{"compound": "the aqueous equilibrium C7H6O2 ⇌ C7H5O2⁻ + H⁺", "system": "ligand, in any protonation state: benzoate", "method": "LC-ωPBE-D3(BJ)/SMD//B3LYP-D4 with no outer waters and a literature proton hydration energy", "remark": "the same calculation in ωB97M-V/SMD missed its lab check; the method's mean absolute error on like measurements is 3.8 log units", "acid dissociation exponent at 25 °C": 7.8}
{"compound": "HfSi", "space_group": "Pnma", "system": "Si on Hf's site paired with one Hf vacancy", "method": "RPBE + transition-state theory with r2SCAN vibrations", "remark": "the same calculation in r2SCAN missed its lab check on diffusion in compounds; a lower path may exist", "log10 of the defect diffusion coefficient along the b axis in cm²/s at 300 °C": -25.2}
{"compound": "Si dangling bond (backed by two O and one Ge) with added OH near the interface of SiO2 on Ge(001)", "system": "at a depth of 1.1 Å in amorphous SiO2 from interface 2", "method": "HISS", "remark": "one site in one model; a nearby site is lower; a lower state of another sort isn't counted; the site was built around H, so may be tight; a lower structure may be missing; not checked against measurements", "binding energy (positive if bound) relative to a free OH radical, charge 0 before and after [eV]": 5.65}
{"compound": "isolated system of one neutral magnesium atom and one neutral nickel atom", "system": "lowest state found, referenced to the free atoms", "method": "scalar-relativistic CCSD(T)", "remark": "not checked against measurements", "potential energy of interaction with the atoms 0.15 Å apart [eV]": 11285.2, "potential energy of interaction with the atoms 0.2 Å apart [eV]": 6448.8, "potential energy of interaction with the atoms 0.25 Å apart [eV]": 4112.0, "potential energy of interaction with the atoms 0.3 Å apart [eV]": 2707.8, "potential energy of interaction with the atoms 0.35 Å apart [eV]": 1818.6, "potential energy of interaction with the atoms 0.4 Å apart [eV]": 1261.9}
{"compound": "nonpolar orthorhombic Pbcn HfO2 co-doped with 12.5 cat.% Al and 6.25 cat.% Ge and charge-compensated by vacancies on 3.12% of the oxygen sites", "system": "zero stress, one Hf26Al4Ge2O62 special quasirandom structure (SQS)", "method": "r2SCAN+rVV10", "remark": "not checked against measurements", "pseudocubic lattice parameter, shortest axis [Å]": 4.852, "intermediate pseudocubic lattice parameter [Å]": 5.123, "longest edge of the pseudocubic cell [Å]": 5.593}
{"compound": "bare wurtzite ZnO(10-10)", "system": "ordered monolayer of the phosphonic acid C12H27O3P (R-PO(OH)2 → RPO3H* + H*, R = dodecyl, H* on a surface anion), 3.98 molecules per square nanometre, with 2 in the computational cell", "method": "rev-vdW-DF2", "remark": "this kind of calculation missed its lab check; such changes were mostly too negative; a proton has passed between the heads, so the equation gives their average form", "change in work function after coating, taken as the vacuum-level step with band bending neglected [eV]": -0.11}
{"compound": "O-transfer step from adsorbed CH3CO to the Ru(10-11) surface, CH3CO* → CH3C* + O*", "method": "optB88-vdW//rev-vdW-DF2", "remark": "the same calculation in rev-vdW-DF2 missed its lab check", "forward activation barrier from the adsorbed reactant [eV]": 0.52}
{"compound": "α-quartz SiO2", "system": "silver at an interstitial site (Ag_i), under the most favourable growth conditions for the dopant, Δμ_Ag = 0 eV relative to the elemental phase", "method": "r2SCAN with HSE06 band edges", "remark": "a lower state may be missing; an unsure finite-size correction; not checked against measurements", "E_form at the VBM (q = +2) [eV]": -1.77}
{"compound": "gaseous CHClI2", "system": "name: chlorodiiodomethane", "method": "ωB97X-D3(BJ)", "interatomic distance d(C-H) [Å]": 1.083, "interatomic distance d(C-Cl) [Å]": 1.753, "distance from the carbon centre to a ligand iodine atom [Å]": 2.115, "angle between the C–Cl and C–H bonds [°]": 108, "angle between the C–Cl and C–I bonds [°]": 112, "angle between the C–H and C–I bonds [°]": 107}
{"compound": "Si–Si bond rupture on H₂O attack in aqueous medium (silicon represented by the cluster Si(SiH3)F2–SiH3)", "system": "extra explicit H2O: 3, medium: pure water, mechanism: associative", "method": "PBE0-D3(BJ)/SMD//B3LYP-D4", "remark": "this method missed its lab check; in ωB97M-V/SMD it lies below a neighboring minimum, so is no barrier from that side", "free energy of the third transition state (3 hydrogen transfers) relative to the isolated reactants at 25 °C [kJ/mol]": 60.3}
{"compound": "HfN", "space_group": "Fm-3m, #225", "system": "nickel diffusing by the vacancy mechanism, substituting for Hf, as a complex with a vacant Hf site", "method": "optB86b-vdW on r2SCAN geometries", "remark": "the same calculation in r2SCAN missed its lab check", "Ea for diffusion at constant cv [eV]": 2.87}
{"compound": "pristine (111) facet of Cu", "system": "ordered monolayer of the thiol C12H23F3S (R-SH → RS* + ½ H2, R = 12,12,12-trifluorododecyl), 4.55 molecules per square nanometre, with 1 in the computational cell", "method": "r2SCAN+rVV10 on rev-vdW-DF2 geometries", "remark": "not checked against measurements", "bare-substrate work function [eV]": 4.96}